Computed values

tetragonal ZnSn3O4 (P4mm), 4.5 GPa | rVV10 | directionally averaged hole effective mass (harmonic mean) 1.335 m_0
double perovskite Rb2AgSbCl6 | PBEsol | directionally averaged hole effective mass (harmonic mean) 0.352 m_0
NaLiNb2O6 (R3), +2% biaxial strain in the (0001) plane, other dimensions held | PBEsol (remark: doubtful) | directionally averaged hole effective mass (harmonic mean) 2.983 m_0
rhombohedral ordered NaCl0.8Br0.2 (R-3m), ε_biax = +2.4% in the (0001) plane | LDA | directionally averaged hole effective mass (harmonic mean) 1.224 m_0 | E_strain 3.627 meV/atom | average in-plane stress (tensile positive) 1.089 GPa
tetragonal ordered PbHf0.5Ti0.5O3 (P4/mmm) | LDA | directionally averaged hole effective mass (harmonic mean) 0.452 m_0
tetragonal RbGeBr2I (P4/mmm) | PBEsol | directionally averaged hole effective mass (harmonic mean) 0.056 m_0
Lu4Ti3O12 (R-3), -2% biaxial strain in the (0001) plane | r2SCAN (remark: doubtful) | directionally averaged hole effective mass (harmonic mean) 1.758 m_0
hexagonal diamond (C), 6 GPa | rSCAN | directionally averaged hole effective mass (harmonic mean) 0.422 m_0; vs observed: C (diamond, Fd-3m): hole mass 1.1 m_e (single crystal, effective mass from Hall data, natural p-type, Hall measurements)
rhombohedral CuAlSe2 (R-3m) | PBE (remark: doubtful) | directionally averaged hole effective mass (harmonic mean) 0.597 m_0
orthorhombic ordered Mo0.75W0.25Se2 (Pmm2) | LDA | directionally averaged hole effective mass (harmonic mean) 0.899 m_0
trigonal Y2InN3 (P-3m1) | LDA (remark: doubtful) | directionally averaged hole effective mass (harmonic mean) 0.550 m_0
rock-salt MgS (Fm-3m), ε_biax = +2% in the (001) plane | PBEsol | directionally averaged hole effective mass (harmonic mean) 0.477 m_0 | E_strain 6.782 meV/atom | average in-plane stress (tensile positive) 3.043 GPa
monoclinic ordered W0.5Mo0.5SSe (Pm), (001) biaxial strain, ε∥ = +3%, ε⊥ = 0 | rev-vdW-DF2 | directionally averaged hole effective mass (harmonic mean) 0.750 m_0 | E_strain 25.13 meV/atom | average in-plane stress (tensile positive) 6.759 GPa
triclinic ordered In0.25Al0.5Ga0.25P0.75Sb0.25 (P1), cell parameters taken from InAl2GaAs3Sb | PBEsol | directionally averaged hole effective mass (harmonic mean) 0.155 m_0
trigonal SnSi5C6 (P3m1), 1.5 GPa | GFN1-xTB (tight binding) | directionally averaged hole effective mass (harmonic mean) 1.220 m_0
1T-SnSSe, +2.4% uniaxial strain parallel to [11-20] | PBE+D3 | directionally averaged hole effective mass (harmonic mean) 0.861 m_0 | E_strain 3.977 meV/atom | uniaxial stress σ (positive in tension) 2.100 GPa
monoclinic InGa2N3 (Cm), -3% uniaxial strain parallel to [010] | PW91 (remark: doubtful) | directionally averaged hole effective mass (harmonic mean) 0.176 m_0
MnO2 (P42nm), +2% biaxial strain in the (001) plane, other dimensions held | PBE (remark: doubtful) | directionally averaged hole effective mass (harmonic mean) 2.295 m_0 | E_strain 10.08 meV/atom
rhombohedral ordered Cd0.6Zn0.4S0.6Se0.4 (R3m), -3% uniaxial strain parallel to [1-100] | PBEsol | directionally averaged hole effective mass (harmonic mean) 0.244 m_0 | E_strain 4.139 meV/atom | uniaxial stress σ (positive in tension) -1.691 GPa
trigonal ZrGeCl6 (P-31m) | LDA | directionally averaged hole effective mass (harmonic mean) 0.861 m_0
monoclinic ordered MoS1.5Se0.25Te0.25 (Pm), 2 GPa | PBE+D3(BJ) | directionally averaged hole effective mass (harmonic mean) 0.777 m_0
hexagonal BN (P-6m2), ε_biax = +1.5% in the (0001) plane | rev-vdW-DF2 (remark: doubtful) | directionally averaged hole effective mass (harmonic mean) 0.934 m_0
trigonal ordered Ga0.5Al0.5N (P3m1), (0001) biaxial strain, ε∥ = +3%, ε⊥ = 0 | vdW-DF2 | directionally averaged hole effective mass (harmonic mean) 0.595 m_0
rhombohedral Na2NbSbO6 (R-3) | PBE | directionally averaged hole effective mass (harmonic mean) 2.529 m_0